Simulation summary

| Compound | Case | Theory | Remark | Bond cleavage energy at 0 K [eV] |
|---|---|---|---|---|
| the gas-phase dissociation Ge(Me-amd)2 → Ge(Me-amd) + Me-amd | Me-amd: N,N'-dimethylacetamidinato | B2GP-PLYP-D3(BJ)//ωB97X-D3(BJ) | not checked against measurements | 3.22 |
| unimolecular gas-phase decomposition of Co(CO)(NO)(N2) to Co(CO)(N2) + NO | - | CCSD(T)//ωB97X-D3(BJ) | not checked against measurements; some of this molecule's thresholds have a large triples correction | 1.60 |
| unimolecular gas-phase decomposition of SeCl(NiPr2) to SeCl + NiPr2 | - | ωB97M-V//ωB97X-D3(BJ) | not checked against measurements | 2.29 |
| gas-phase dissociation Ti(MeCp)H3 → Ti(MeCp)H2 + H | - | r²SCAN-D4//ωB97X-D3(BJ) | not checked against measurements | 2.52 |
| gas-phase dissociation Pd(OH)(dmap) → Pd(dmap) + OH | dmap: 1-dimethylamino-2-propoxo | ωB97M-V//ωB97X-D3(BJ) | not checked against measurements | 2.84 |
| gas-phase dissociation Zr(OMe)3(OSiMe3) → Zr(OMe)3 + OSiMe3 | - | r²SCAN-D4//ωB97X-D3(BJ) | not checked against measurements | 5.45 |
| gas-phase dissociation Pd(NH2)(hfac) → Pd(hfac) + NH2 | hfac: hexafluoroacetylacetonato | r²SCAN-D4//ωB97X-D3(BJ) | not checked against measurements | 2.25 |
| the gas-phase dissociation NiCp(OH) → Ni(OH) + Cp | - | CCSD(T)//ωB97X-D3(BJ) | not checked against measurements; spin-contaminated | 3.92 |
| the gas-phase dissociation SbCl3(NHMe2) → SbCl3 + HNMe2 | - | r²SCAN-D4//ωB97X-D3(BJ) | not checked against measurements | 0.63 |
| reaction GeF4(PH3)(g) → GeF3(PH3)(g) + F(g) | - | CCSD(T)//ωB97X-D3(BJ) | not checked against measurements | 5.23 |
| the gas-phase dissociation V(NtBu)Br3 → V(NtBu)Br2 + Br | - | ωB97M-V//ωB97X-D3(BJ) | not checked against measurements; the double hybrid and the other functionals disagree | 2.54 |
| the gas-phase dissociation BCl2(iPr-amd) → BCl2 + iPr-amd | iPr-amd: N,N'-diisopropylacetamidinato | r²SCAN-D4//ωB97X-D3(BJ) | not checked against measurements | 4.99 |